Calculated properties

2H-MoS<sub>2</sub> in P6<sub>3</sub>/mmc, H in an interstitial position / r²SCAN+rVV10 / d<sub>NN</sub>(H–S) at q = 0: 1.40 Å